Formula	Space group	Theory	Volume [Å3/atom]
LaAl2C2	P-3m1	DFT-r2SCAN	14.0